DFT results

We ran r²SCAN+rVV10 on the (1-10) surface of Nb2Se9 (P-1) (ending in Se over Se and Se, from the bulk band edges) and found that its electron affinity is 4.05 eV.
When the (101) surface of Li2CuW2O8 (P-1) (ending in O over Li, from the bulk band edges) is calculated with DFT-HSE06, the electron affinity is 4.57 eV.